First-principles data

Compound, Symmetry, System, Functional, Electron affinity χ [eV]
InGaNAs, R3m, "(11-20) facet, thickness t = 7.4 Å", LDA, 4.64
InN, -, "thin film exposing the (11-20) face, thickness ~7 Å, Sc replacing the outermost In atoms", RPBE, 2.31